rock salt LaAs (Fm-3m) by optB88-vdW (remark: without LO-TO splitting) -> maximum zone-center phonon frequency (no LO-TO splitting) 130 cm⁻¹
W3MoSe2Te6 (Pm), -4.5% (001) biaxial strain by r2SCAN+D3(BJ) -> unit cell dimension a 5.870 Å, length of lattice vector b 3.290 Å, lattice parameter c 14.44 Å, D_calc 9.353 g/cc, avg. NN distance rNN 2.650 Å, shortest Te nearest-neighbour distance 2.686 Å
InAlN2 (P3m1) by MACE-MPA-0 (machine-learned potential) -> formation energy -0.60 eV atom⁻¹
AuBiF4 (Cmmm) by r2SCAN+D3(BJ) (remark: doubtful: it includes the strain energy of another functional's geometry) -> formation energy -1.65 eV atom⁻¹
beta-tridymite SiO2 (P63/mmc), -2.4% uniaxial strain along [11-20] by DFT-r2SCAN -> electron band mass 0.61 m_e [experiment: SiO2 (amorphous): electron mass = 0.5 m_e (film, tunnelling effective mass, thermally grown thin oxide, Fowler-Nordheim tunnelling)]
AuIn3 (C2/m), -1.5% biaxial strain in the (001) plane by PW91 -> N(E) within ~0.2 eV of EF 0.428 states/eV per atom, mean in-plane stress (negative in compression) -0.646 GPa
TiNbCo6 (P4/mmm), uniaxial [001] strain of +1% by SevenNet-0 (machine-learned potential) -> atomic volume 11.9 Å3/atom
Li2RhScO4 (P-3m1), at 5 GPa by DFT-HSE06 -> calculated Eg 2.98 eV
InAlO3 (P63/mmc), at 3 GPa by PBE+D3 -> atomic volume 11.1 Å3/atom
L12 TiNi3 (Pm-3m) by DFT-PBEsol -> bulk modulus B 214 GPa
GaIn2N3 (Cmcm) by DFT (LDA) (remark: doubtful: it includes the strain energy of another functional's geometry) -> formation energy -0.16 eV atom⁻¹
Ga3Al2Sb5 (Imm2) by DFT-PBEsol -> atomic volume 28.9 Å3/atom